DFT results

formula & symmetry & experimental value & functional & remark & E_f [eV per atom] \\
\hline
Ge2Hf3C3Sn2 & R3m & - & DFT-LDA & - & 0.18 \\
BeHg4SeTe4 & No. 160 & - & r2SCAN+D3(BJ) & - & -0.18 \\
pyrite-type tin dioxide & - & SnO2 (rutile, P42/mnm): formation enthalpy = -138.8 kcal/mol, or -2.006 eV/atom & r2SCAN meta-GGA & doubtful: it includes the strain energy of another functional's geometry & -1.79 \\
Cu2MgO4 & No. 88 & - & MACE-MPA-0 (machine-learned potential) & - & -1.25 \\